Mg3ZnSe4 in P-43m by hybrid DFT (HSE06) => theoretical lowest direct bandgap 3.228 eV
KRb3Cl4F4 in Amm2 by HSE03 => G_H 7.07 GPa, Hill-averaged Young's modulus 18.87 GPa, highest Γ-point phonon frequency of the simulation cell 478.8 cm^-1, excess enthalpy over a mechanical mixture of I4/mmm RbClF and I4/mmm KClF 3.479 meV/atom, Poisson's ratio from the Hill-averaged bulk and shear moduli 0.334, polycrystalline longitudinal sound velocity 3.167 km/s